Computed values

ordered Cd₀.₆Zn₀.₄Se₀.₄Te₀.₆ in R3m
functional: Stillinger-Weber (force field)
C44: 22.07 GPa
Hill-averaged Poisson ratio: 0.296
longitudinal wave speed c_L in a polycrystal: 3.789 km s⁻¹
speed of sound (shear waves, polycrystal): 2.040 km s⁻¹
Debye temperature from elastic constants: 220.3 K

hemusite (Cu₆SnMoS₈), [110]–[001] shear strain: +3.6%
functional: MACE-MPA-0 (machine-learned potential)
ΔE vs. the undeformed cell: 2.185 meV atom⁻¹
tangential stress: 0.966 GPa

LaNi₂Ge in Cmcm, (001)-plane biaxial strain: +1.6%, cell clamped out of plane
functional: CHGNet 0.3.0 (machine-learned potential)
ΔE vs. the undeformed cell: 5.133 meV atom⁻¹
mean biaxial stress (tension positive): 2.905 GPa

Nb3Pt2 in I4/mmm
functional: RPA@r2SCAN
ΔE_f: -0.47 eV/atom